Computed values

According to PBEsol on r2SCAN geometries, W-for-Nb substitution in amorphous NbN (mean across local environments, one per site) (remark: not checked against measurements; a learned potential made the glass; sites were chosen for an easy hop of the host's atom) has a binding energy to a neighboring Nb vacancy (positive = attractive) of -0.05 eV.